Simulation summary

Formula & Space group & System & experiment & Method & Result \\
\hline
rhombohedral MgSc2MnO6 & R-3 & (11-20) surface, t_film = 7.9 Å & - & r2SCAN & net spin moment 0.30 Bohr magnetons per atom \\
hexagonal TaMoN2 & P-6m2 & - & - & r2SCAN & enthalpy of formation -0.77 eV per atom \\
KNaZnSe2 & - & (001) film, about 8 Å thick (on the ordered crystal's own axes), with Te for the outermost Se & - & rMS-RPBEl & calculated energy gap 2.46 eV \\
hexagonal WRh3 & P63/mmc & vanadium substituting for W, substituted fraction x = 1/6 & - & r2SCAN & average DOS within approximately ±0.4 eV of the Fermi level 0.687 states/eV per atom \\
tetragonal BaCaGa & P4/nmm & - & - & MACE-MPA-0 (machine-learned potential) & C44 9.38 GPa; isotropic Poisson ratio (VRH) 0.291; polycrystalline longitudinal sound velocity 3.102 km/s; polycrystalline transverse sound velocity 1.683 km/s; Debye temperature from elastic constants 167.8 K \\
monoclinic Hf2TaTe6 & C2/m & - & - & rev-vdW-DF2 & enthalpy of formation -0.62 eV per atom \\
orthorhombic Pb3O4 & Pbam & - & Pb3O4 (P42/mbc): band gap 2.1 eV (diffuse reflectance spectroscopy) & DD-r2SCANH & calculated largest energy gap near the Fermi level 2.542 eV; calculated energy gap between occupied and unoccupied states 2.542 eV \\
Ca6IrAg5 & C2/m & Pd substituting for Ag (next to 8 Ca), 1 in 15 & - & SevenNet-l3i5 (machine-learned potential) & substitution energy E_sub -0.62 eV \\
tetragonal ScZrIn & I4mm & (100) surface, t_film = 8.2 Å & - & r2SCAN+D3(BJ) & surface formation energy 1.84 J/m^2 \\
monoclinic MgSn4ZnO6 & Cm & freestanding sheet, thickness of 2 layers & - & LDA & CBM effective mass 0.96 mₑ \\
orthorhombic Zr2Ti4VN7 & Imm2 & C(N) (site 2 of 7), x_C = 14.3% & - & r2SCAN & average DOS within approximately ±0.4 eV of the Fermi level 0.432 states/eV per atom \\
La2YSc & R3m & (11-20) surface, 5.3 Å film & - & r2SCAN & work function φ 2.86 eV \\